Simulation summary

(-311) twin boundary in monoclinic HfO2 by DFT (PBEsol) (remark: from thin grains and few k-points, so it can be tenths of an eV off; the two grains' band edges are offset, which narrows the gap) => highest occupied level minus bulk valence band maximum 0.12 eV, E_LUL − E_CBM,bulk -0.06 eV
wurtzite beryllia (P6_3mc), Ge at the Be position, neutral defects at 1e20 cm⁻³ by r2SCAN + T-matrix and Boltzmann transport (remark: this method missed its lab check) => average phonon-defect scattering rate at 3 THz 740 ns⁻¹, average phonon-defect scattering rate at 4 THz 150 ns⁻¹, average phonon-defect scattering rate at 6 THz 68 ns⁻¹, average phonon-defect scattering rate at 8 THz 160 ns⁻¹, average phonon-defect scattering rate at 12 THz 140 ns⁻¹, average phonon-defect scattering rate at 16 THz 160 ns⁻¹